r2SCAN + spin-orbit coupling + Boltzmann transport with a constant relaxation time predicts that tetragonal RuLaSi [P4/nmm, No. 129] (at the r2SCAN equilibrium geometry) (remark: the same calculation in r2SCAN missed its lab check on Hall coefficients for a constant mean free path; a component's sign depends on the scattering that is assumed) has an initial slope dρ_H/dB of the ordinary Hall resistivity for B ∥ a at 295 K (negative if electron-like) of -1.43 ×10⁻¹⁰ m³/C, an initial slope dρ_H/dB of the ordinary Hall resistivity at 295 K for B ∥ c (negative if electron-like) of 2.00 ×10⁻¹⁰ m³/C and an ordinary R$_{H}$ at 295 K (low-field limit, directional average, negative if electron-like) of -0.286 ×10⁻¹⁰ m³/C.
r2SCAN + Boltzmann transport with electron-phonon scattering predicts that orthorhombic PdSi (cell setting with b < a < c) (remark: this method missed its lab check on Hall coefficients for a constant mean free path) has an initial slope dρ_H/dB of the ordinary Hall resistivity for B ∥ a at 295 K (negative if electron-like) of 0.300 ×10⁻¹⁰ m³/C, a weak-field ordinary Hall coefficient at 295 K with the magnetic field along the b axis of -3.11 ×10⁻¹⁰ m³/C, an initial slope dρ_H/dB of the ordinary Hall resistivity at 295 K for B ∥ c (negative if electron-like) of 0.102 ×10⁻¹⁰ m³/C, an ordinary R$_{H}$ at 295 K (low-field limit, directional average, negative if electron-like) of -0.901 ×10⁻¹⁰ m³/C and a μ$_{Hall}$ (295 K, e-ph scattering only, from direction-averaged quantities) of 6.1 cm²/Vs.
r2SCAN + Boltzmann transport with a constant mean free path predicts that Nb5Ge3 [P63/mcm] (r2SCAN structure) (remark: this method missed its lab check; the mean Hall coefficient's sign depends on the scattering that is assumed) has an initial slope dρ_H/dB of the ordinary Hall resistivity for B ∥ a at 295 K (negative if electron-like) of 10.1 ×10⁻¹⁰ m³/C, an initial slope dρ_H/dB of the ordinary Hall resistivity at 295 K for B ∥ c (negative if electron-like) of -9.31 ×10⁻¹⁰ m³/C and an ordinary R$_{H}$ at 295 K (low-field limit, directional average, negative if electron-like) of 3.62 ×10⁻¹⁰ m³/C.
PBEsol + Boltzmann transport with a constant relaxation time predicts that orthorhombic PtY$_{2}$ [Pnma, No. 62] (after r2SCAN structural relaxation, unit cell with b < a < c) (remark: the same calculation in r2SCAN missed its lab check on Hall coefficients for a constant mean free path; so anisotropic that a polycrystal's value can lie far from the mean) has an initial slope dρ_H/dB of the ordinary Hall resistivity for B ∥ a at 295 K (negative if electron-like) of -0.885 ×10⁻¹⁰ m³/C, a weak-field ordinary Hall coefficient at 295 K with the magnetic field along the b axis of -9.44 ×10⁻¹⁰ m³/C, an initial slope dρ_H/dB of the ordinary Hall resistivity at 295 K for B ∥ c (negative if electron-like) of 0.590 ×10⁻¹⁰ m³/C and an ordinary R$_{H}$ at 295 K (low-field limit, directional average, negative if electron-like) of -3.25 ×10⁻¹⁰ m³/C.
r2SCAN + Boltzmann transport with a constant mean free path gives hexagonal Re$_{7}$B$_{3}$ [P6$_{3}$mc, No. 186] (at the r2SCAN equilibrium geometry) (remark: this method missed its lab check; a component's sign depends on the scattering that is assumed; the bands' parts of the mean Hall coefficient nearly cancel, so unequal scattering could change even its sign) an initial slope dρ_H/dB of the ordinary Hall resistivity for B ∥ a at 295 K (negative if electron-like) of 0.106 ×10⁻¹⁰ m³/C, an initial slope dρ_H/dB of the ordinary Hall resistivity at 295 K for B ∥ c (negative if electron-like) of -2.02 ×10⁻¹⁰ m³/C and an ordinary R$_{H}$ at 295 K (low-field limit, directional average, negative if electron-like) of -0.603 ×10⁻¹⁰ m³/C.
HSE06 + Boltzmann transport with a constant mean free path predicts that TaNi2TeSe [Pnma] (r2SCAN structure, axes b < a < c) (remark: the same calculation in r2SCAN missed its lab check; without dispersion, so weakly bound layers or chains may lie too far apart; a component's sign depends on the scattering that is assumed; so anisotropic that a polycrystal's value can lie far from the mean; numerically unsure, as it hardly conducts in one direction) has an initial slope dρ_H/dB of the ordinary Hall resistivity for B ∥ a at 295 K (negative if electron-like) of 4.27 ×10⁻¹⁰ m³/C, a weak-field ordinary Hall coefficient at 295 K with the magnetic field along the b axis of 0.225 ×10⁻¹⁰ m³/C, an initial slope dρ_H/dB of the ordinary Hall resistivity at 295 K for B ∥ c (negative if electron-like) of 4.25 ×10⁻¹⁰ m³/C and an ordinary R$_{H}$ at 295 K (low-field limit, directional average, negative if electron-like) of 2.92 ×10⁻¹⁰ m³/C.
r2SCAN + Boltzmann transport with a constant mean free path predicts that hexagonal SnGaSr [P6$_{3}$/mmc, No. 194] (at the r2SCAN equilibrium geometry) (remark: this method missed its lab check; so anisotropic that a polycrystal's value can lie far from the mean) has an initial slope dρ_H/dB of the ordinary Hall resistivity for B ∥ a at 295 K (negative if electron-like) of -26.4 ×10⁻¹⁰ m³/C, an initial slope dρ_H/dB of the ordinary Hall resistivity at 295 K for B ∥ c (negative if electron-like) of -4.03 ×10⁻¹⁰ m³/C and an ordinary R$_{H}$ at 295 K (low-field limit, directional average, negative if electron-like) of -18.9 ×10⁻¹⁰ m³/C.
r2SCAN + Boltzmann transport with a constant mean free path predicts that tetragonal Ni$_{12}$P$_{5}$ (at the r2SCAN equilibrium geometry) (remark: this method missed its lab check; the bands' parts of the mean Hall coefficient nearly cancel, so unequal scattering could change even its sign) has an initial slope dρ_H/dB of the ordinary Hall resistivity for B ∥ a at 295 K (negative if electron-like) of 0.451 ×10⁻¹⁰ m³/C, an initial slope dρ_H/dB of the ordinary Hall resistivity at 295 K for B ∥ c (negative if electron-like) of 0.265 ×10⁻¹⁰ m³/C and an ordinary R$_{H}$ at 295 K (low-field limit, directional average, negative if electron-like) of 0.389 ×10⁻¹⁰ m³/C.
LAK + Boltzmann transport with a constant mean free path gives NbNiTe5 [Cmcm] (r2SCAN structure, axes a < b < c) (remark: the same calculation in r2SCAN missed its lab check; without dispersion, so weakly bound layers or chains may lie too far apart; a component's sign depends on the scattering that is assumed; so anisotropic that a polycrystal's value can lie far from the mean) an initial slope dρ_H/dB of the ordinary Hall resistivity for B ∥ a at 295 K (negative if electron-like) of -37.4 ×10⁻¹⁰ m³/C, a weak-field ordinary Hall coefficient at 295 K with the magnetic field along the b axis of 3.92 ×10⁻¹⁰ m³/C, an initial slope dρ_H/dB of the ordinary Hall resistivity at 295 K for B ∥ c (negative if electron-like) of 5.75 ×10⁻¹⁰ m³/C and an ordinary R$_{H}$ at 295 K (low-field limit, directional average, negative if electron-like) of -9.26 ×10⁻¹⁰ m³/C.
PBEsol + Boltzmann transport with a constant relaxation time predicts that hexagonal Ni$_{7}$Lu$_{3}$B$_{2}$ [P6$_{3}$/mmc, No. 194] (at the r2SCAN equilibrium geometry) (remark: the same calculation in r2SCAN missed its lab check on Hall coefficients for a constant mean free path) has an initial slope dρ_H/dB of the ordinary Hall resistivity for B ∥ a at 295 K (negative if electron-like) of -3.10 ×10⁻¹⁰ m³/C, an initial slope dρ_H/dB of the ordinary Hall resistivity at 295 K for B ∥ c (negative if electron-like) of -2.64 ×10⁻¹⁰ m³/C and an ordinary R$_{H}$ at 295 K (low-field limit, directional average, negative if electron-like) of -2.94 ×10⁻¹⁰ m³/C.
r2SCAN + spin-orbit coupling + Boltzmann transport with a constant relaxation time predicts that Ta5N6 [P63/mcm] (r2SCAN structure) (remark: the same calculation in r2SCAN missed its lab check on Hall coefficients for a constant mean free path; a component's sign depends on the scattering that is assumed) has an initial slope dρ_H/dB of the ordinary Hall resistivity for B ∥ a at 295 K (negative if electron-like) of -7.75 ×10⁻¹⁰ m³/C, an initial slope dρ_H/dB of the ordinary Hall resistivity at 295 K for B ∥ c (negative if electron-like) of -3.76 ×10⁻¹⁰ m³/C and an ordinary R$_{H}$ at 295 K (low-field limit, directional average, negative if electron-like) of -6.42 ×10⁻¹⁰ m³/C.
HSE06 + Boltzmann transport with a constant relaxation time predicts that orthorhombic OsYB$_{4}$ [Pbam, No. 55] (r2SCAN-relaxed structure, c < a < b) (remark: the same calculation in r2SCAN missed its lab check on Hall coefficients for a constant mean free path) has an initial slope dρ_H/dB of the ordinary Hall resistivity for B ∥ a at 295 K (negative if electron-like) of -3.40 ×10⁻¹⁰ m³/C, a weak-field ordinary Hall coefficient at 295 K with the magnetic field along the b axis of -5.97 ×10⁻¹⁰ m³/C, an initial slope dρ_H/dB of the ordinary Hall resistivity at 295 K for B ∥ c (negative if electron-like) of -11.7 ×10⁻¹⁰ m³/C and an ordinary R$_{H}$ at 295 K (low-field limit, directional average, negative if electron-like) of -7.01 ×10⁻¹⁰ m³/C.
LAK + Boltzmann transport with a constant mean free path gives orthorhombic Sn$_{4}$Cu$_{4}$Y$_{3}$ [Immm, No. 71] (r2SCAN-optimized geometry with lattice parameters a < b < c) (remark: the same calculation in r2SCAN missed its lab check; so anisotropic that a polycrystal's value can lie far from the mean) an initial slope dρ_H/dB of the ordinary Hall resistivity for B ∥ a at 295 K (negative if electron-like) of 6.74 ×10⁻¹⁰ m³/C, a weak-field ordinary Hall coefficient at 295 K with the magnetic field along the b axis of 9.50 ×10⁻¹⁰ m³/C, an initial slope dρ_H/dB of the ordinary Hall resistivity at 295 K for B ∥ c (negative if electron-like) of 15.1 ×10⁻¹⁰ m³/C and an ordinary R$_{H}$ at 295 K (low-field limit, directional average, negative if electron-like) of 10.5 ×10⁻¹⁰ m³/C.
r2SCAN + Boltzmann transport with a constant relaxation time gives ZrGeTe [P4/nmm] (r2SCAN structure) (remark: this method missed its lab check on Hall coefficients for a constant mean free path; so anisotropic that a polycrystal's value can lie far from the mean) an initial slope dρ_H/dB of the ordinary Hall resistivity for B ∥ a at 295 K (negative if electron-like) of -7.76 ×10⁻¹⁰ m³/C, an initial slope dρ_H/dB of the ordinary Hall resistivity at 295 K for B ∥ c (negative if electron-like) of 2.15 ×10⁻¹⁰ m³/C and an ordinary R$_{H}$ at 295 K (low-field limit, directional average, negative if electron-like) of -4.46 ×10⁻¹⁰ m³/C.
r2SCAN + Boltzmann transport with electron-phonon scattering gives hexagonal NiMoP$_{2}$ [P6$_{3}$/mmc, No. 194] (remark: this method missed its lab check on Hall coefficients for a constant mean free path) an initial slope dρ_H/dB of the ordinary Hall resistivity for B ∥ a at 295 K (negative if electron-like) of 5.58 ×10⁻¹⁰ m³/C, an initial slope dρ_H/dB of the ordinary Hall resistivity at 295 K for B ∥ c (negative if electron-like) of -8.00 ×10⁻¹⁰ m³/C, an ordinary R$_{H}$ at 295 K (low-field limit, directional average, negative if electron-like) of 1.05 ×10⁻¹⁰ m³/C and a μ$_{Hall}$ (295 K, e-ph scattering only, from direction-averaged quantities) of 4.9 cm²/Vs.
r2SCAN + spin-orbit coupling + Boltzmann transport with a constant mean free path gives HfCu2P2 [P-3m1] (r2SCAN structure) (remark: the same calculation in r2SCAN missed its lab check; the mean Hall coefficient's sign depends on the scattering that is assumed) an initial slope dρ_H/dB of the ordinary Hall resistivity for B ∥ a at 295 K (negative if electron-like) of -10.5 ×10⁻¹⁰ m³/C, an initial slope dρ_H/dB of the ordinary Hall resistivity at 295 K for B ∥ c (negative if electron-like) of 10.7 ×10⁻¹⁰ m³/C and an ordinary R$_{H}$ at 295 K (low-field limit, directional average, negative if electron-like) of -3.41 ×10⁻¹⁰ m³/C.
r2SCAN + Boltzmann transport with a constant relaxation time predicts that orthorhombic Sr$_{2}$LiGe$_{3}$ [Pnnm, No. 58] (r2SCAN-relaxed structure, c < a < b) (remark: this method missed its lab check on Hall coefficients for a constant mean free path; so anisotropic that a polycrystal's value can lie far from the mean; numerically unsure, as it hardly conducts in one direction) has an initial slope dρ_H/dB of the ordinary Hall resistivity for B ∥ a at 295 K (negative if electron-like) of 8.68 ×10⁻¹⁰ m³/C, a weak-field ordinary Hall coefficient at 295 K with the magnetic field along the b axis of 15.6 ×10⁻¹⁰ m³/C, an initial slope dρ_H/dB of the ordinary Hall resistivity at 295 K for B ∥ c (negative if electron-like) of 29.5 ×10⁻¹⁰ m³/C and an ordinary R$_{H}$ at 295 K (low-field limit, directional average, negative if electron-like) of 17.9 ×10⁻¹⁰ m³/C.
LAK + Boltzmann transport with a constant relaxation time gives tetragonal Ru$_{2}$CaGe$_{2}$ [I4/mmm, No. 139] (at the r2SCAN equilibrium geometry) (remark: the same calculation in r2SCAN missed its lab check on Hall coefficients for a constant mean free path; so anisotropic that a polycrystal's value can lie far from the mean) an initial slope dρ_H/dB of the ordinary Hall resistivity for B ∥ a at 295 K (negative if electron-like) of -9.48 ×10⁻¹⁰ m³/C, an initial slope dρ_H/dB of the ordinary Hall resistivity at 295 K for B ∥ c (negative if electron-like) of 2.48 ×10⁻¹⁰ m³/C and an ordinary R$_{H}$ at 295 K (low-field limit, directional average, negative if electron-like) of -5.50 ×10⁻¹⁰ m³/C.
PBEsol + Boltzmann transport with a constant relaxation time predicts that rhombohedral Sn$_{2}$Na$_{5}$ [R$\bar{3}$m, No. 166] (at the r2SCAN equilibrium geometry) (remark: the same calculation in r2SCAN missed its lab check on Hall coefficients for a constant mean free path; a component's sign depends on the scattering that is assumed) has an initial slope dρ_H/dB of the ordinary Hall resistivity for B ∥ a at 295 K (negative if electron-like) of 14.5 ×10⁻¹⁰ m³/C, an initial slope dρ_H/dB of the ordinary Hall resistivity at 295 K for B ∥ c (negative if electron-like) of 1.56 ×10⁻¹⁰ m³/C and an ordinary R$_{H}$ at 295 K (low-field limit, directional average, negative if electron-like) of 10.2 ×10⁻¹⁰ m³/C.
r2SCAN + spin-orbit coupling + Boltzmann transport with a constant relaxation time predicts that L10 InMg (at the r2SCAN equilibrium geometry) (remark: the same calculation in r2SCAN missed its lab check on Hall coefficients for a constant mean free path; the mean Hall coefficient's sign depends on the scattering that is assumed) has an initial slope dρ_H/dB of the ordinary Hall resistivity for B ∥ a at 295 K (negative if electron-like) of -0.299 ×10⁻¹⁰ m³/C, an initial slope dρ_H/dB of the ordinary Hall resistivity at 295 K for B ∥ c (negative if electron-like) of -0.068 ×10⁻¹⁰ m³/C and an ordinary R$_{H}$ at 295 K (low-field limit, directional average, negative if electron-like) of -0.222 ×10⁻¹⁰ m³/C.
r2SCAN + Boltzmann transport with a constant relaxation time predicts that tetragonal Nb$_{4}$BaO$_{6}$ [P4/mmm, No. 123] (at the r2SCAN equilibrium geometry) (remark: this method missed its lab check on Hall coefficients for a constant mean free path) has an initial slope dρ_H/dB of the ordinary Hall resistivity for B ∥ a at 295 K (negative if electron-like) of -3.01 ×10⁻¹⁰ m³/C, an initial slope dρ_H/dB of the ordinary Hall resistivity at 295 K for B ∥ c (negative if electron-like) of -0.246 ×10⁻¹⁰ m³/C and an ordinary R$_{H}$ at 295 K (low-field limit, directional average, negative if electron-like) of -2.09 ×10⁻¹⁰ m³/C.
r2SCAN + Boltzmann transport with electron-phonon scattering gives A15 Mo$_{3}$Ge (remark: this method missed its lab check on Hall coefficients for a constant mean free path) an ordinary Hall coefficient R$_{0}$ in the weak-field limit at 295 K (negative for electron-like carriers) of 0.540 ×10⁻¹⁰ m³/C and a lattice-scattering-limited Hall mobility at 295 K of 3.6 cm²/Vs.
r2SCAN + spin-orbit coupling + Boltzmann transport with a constant mean free path predicts that L12 Cu$_{3}$Pd (at the r2SCAN equilibrium geometry) (remark: the same calculation in r2SCAN missed its lab check) has an ordinary Hall coefficient R$_{0}$ in the weak-field limit at 295 K (negative for electron-like carriers) of -0.759 ×10⁻¹⁰ m³/C.
PBEsol + Boltzmann transport with a constant relaxation time gives orthorhombic CaGe [Cmcm, No. 63] (r2SCAN-relaxed structure, c < a < b) (remark: the same calculation in r2SCAN missed its lab check on Hall coefficients for a constant mean free path; the mean Hall coefficient's sign depends on the scattering that is assumed; so anisotropic that a polycrystal's value can lie far from the mean) an initial slope dρ_H/dB of the ordinary Hall resistivity for B ∥ a at 295 K (negative if electron-like) of -4.72 ×10⁻¹⁰ m³/C, a weak-field ordinary Hall coefficient at 295 K with the magnetic field along the b axis of 8.57 ×10⁻¹⁰ m³/C, an initial slope dρ_H/dB of the ordinary Hall resistivity at 295 K for B ∥ c (negative if electron-like) of 3.43 ×10⁻¹⁰ m³/C and an ordinary R$_{H}$ at 295 K (low-field limit, directional average, negative if electron-like) of 2.43 ×10⁻¹⁰ m³/C.
r2SCAN + Boltzmann transport with a constant relaxation time gives ZrP2 [Pnma] (r2SCAN structure, axes b < a < c) (remark: this method missed its lab check on Hall coefficients for a constant mean free path; the mean Hall coefficient's sign depends on the scattering that is assumed; so anisotropic that a polycrystal's value can lie far from the mean) an initial slope dρ_H/dB of the ordinary Hall resistivity for B ∥ a at 295 K (negative if electron-like) of 25.3 ×10⁻¹⁰ m³/C, a weak-field ordinary Hall coefficient at 295 K with the magnetic field along the b axis of -26.8 ×10⁻¹⁰ m³/C, an initial slope dρ_H/dB of the ordinary Hall resistivity at 295 K for B ∥ c (negative if electron-like) of 5.27 ×10⁻¹⁰ m³/C and an ordinary R$_{H}$ at 295 K (low-field limit, directional average, negative if electron-like) of 1.24 ×10⁻¹⁰ m³/C.
PBEsol + Boltzmann transport with a constant mean free path gives TaNi2 [I4/mmm] (r2SCAN structure) (remark: the same calculation in r2SCAN missed its lab check; the lattice has imaginary phonons at 295 K in one or more functionals) an initial slope dρ_H/dB of the ordinary Hall resistivity for B ∥ a at 295 K (negative if electron-like) of 0.784 ×10⁻¹⁰ m³/C, an initial slope dρ_H/dB of the ordinary Hall resistivity at 295 K for B ∥ c (negative if electron-like) of 1.30 ×10⁻¹⁰ m³/C and an ordinary R$_{H}$ at 295 K (low-field limit, directional average, negative if electron-like) of 0.957 ×10⁻¹⁰ m³/C.
HSE06 + Boltzmann transport with a constant relaxation time gives tetragonal In$_{2}$Zr [I4$_{1}$/amd, No. 141] (at the r2SCAN equilibrium geometry) (remark: the same calculation in r2SCAN missed its lab check on Hall coefficients for a constant mean free path; a component's sign depends on the scattering that is assumed) an initial slope dρ_H/dB of the ordinary Hall resistivity for B ∥ a at 295 K (negative if electron-like) of 2.69 ×10⁻¹⁰ m³/C, an initial slope dρ_H/dB of the ordinary Hall resistivity at 295 K for B ∥ c (negative if electron-like) of -2.25 ×10⁻¹⁰ m³/C and an ordinary R$_{H}$ at 295 K (low-field limit, directional average, negative if electron-like) of 1.05 ×10⁻¹⁰ m³/C.
LAK + Boltzmann transport with a constant relaxation time gives orthorhombic Sr$_{2}$GeN$_{2}$ [Cmce, No. 64] (r2SCAN-optimized geometry with lattice parameters a < b < c) (remark: the same calculation in r2SCAN missed its lab check on Hall coefficients for a constant mean free path; its Fermi surface is small, so slight doping could change this greatly; the mean Hall coefficient's sign depends on the scattering that is assumed; so anisotropic that a polycrystal's value can lie far from the mean) an initial slope dρ_H/dB of the ordinary Hall resistivity for B ∥ a at 295 K (negative if electron-like) of 296 ×10⁻¹⁰ m³/C, a weak-field ordinary Hall coefficient at 295 K with the magnetic field along the b axis of 34.7 ×10⁻¹⁰ m³/C, an initial slope dρ_H/dB of the ordinary Hall resistivity at 295 K for B ∥ c (negative if electron-like) of -94.3 ×10⁻¹⁰ m³/C and an ordinary R$_{H}$ at 295 K (low-field limit, directional average, negative if electron-like) of 79.0 ×10⁻¹⁰ m³/C.
r2SCAN + Boltzmann transport with electron-phonon scattering gives cubic Al$_{2}$RhLi [Fm$\bar{3}$m, No. 225] (remark: this method missed its lab check on Hall coefficients for a constant mean free path) an ordinary Hall coefficient R$_{0}$ in the weak-field limit at 295 K (negative for electron-like carriers) of 0.695 ×10⁻¹⁰ m³/C and a lattice-scattering-limited Hall mobility at 295 K of 8.1 cm²/Vs.
r2SCAN + spin-orbit coupling + Boltzmann transport with a constant mean free path gives orthorhombic In$_{2}$Mg$_{5}$ [Ibam, No. 72] (r2SCAN-relaxed structure, c < a < b) (remark: the same calculation in r2SCAN missed its lab check) an initial slope dρ_H/dB of the ordinary Hall resistivity for B ∥ a at 295 K (negative if electron-like) of -1.89 ×10⁻¹⁰ m³/C, a weak-field ordinary Hall coefficient at 295 K with the magnetic field along the b axis of -1.32 ×10⁻¹⁰ m³/C, an initial slope dρ_H/dB of the ordinary Hall resistivity at 295 K for B ∥ c (negative if electron-like) of 0.380 ×10⁻¹⁰ m³/C and an ordinary R$_{H}$ at 295 K (low-field limit, directional average, negative if electron-like) of -0.946 ×10⁻¹⁰ m³/C.
HSE06 + Boltzmann transport with a constant mean free path gives orthorhombic MoZrGe [Pnma, No. 62] (after r2SCAN structural relaxation, unit cell with b < a < c) (remark: the same calculation in r2SCAN missed its lab check; a component's sign depends on the scattering that is assumed) an initial slope dρ_H/dB of the ordinary Hall resistivity for B ∥ a at 295 K (negative if electron-like) of 3.48 ×10⁻¹⁰ m³/C, a weak-field ordinary Hall coefficient at 295 K with the magnetic field along the b axis of -1.06 ×10⁻¹⁰ m³/C, an initial slope dρ_H/dB of the ordinary Hall resistivity at 295 K for B ∥ c (negative if electron-like) of 2.90 ×10⁻¹⁰ m³/C and an ordinary R$_{H}$ at 295 K (low-field limit, directional average, negative if electron-like) of 1.77 ×10⁻¹⁰ m³/C.
PBEsol + Boltzmann transport with a constant mean free path predicts that orthorhombic IrCa$_{5}$ [Pnma, No. 62] (r2SCAN-relaxed structure, c < a < b) (remark: the same calculation in r2SCAN missed its lab check) has an initial slope dρ_H/dB of the ordinary Hall resistivity for B ∥ a at 295 K (negative if electron-like) of -7.32 ×10⁻¹⁰ m³/C, a weak-field ordinary Hall coefficient at 295 K with the magnetic field along the b axis of -5.73 ×10⁻¹⁰ m³/C, an initial slope dρ_H/dB of the ordinary Hall resistivity at 295 K for B ∥ c (negative if electron-like) of -6.16 ×10⁻¹⁰ m³/C and an ordinary R$_{H}$ at 295 K (low-field limit, directional average, negative if electron-like) of -6.40 ×10⁻¹⁰ m³/C.